Calculated properties

r²SCAN+SOC gives germanium substituting for aluminum (site 1 of 3) in Al₅In [P4/mmm] (1 in 20) a substitution energy E_sub of 0.5 eV.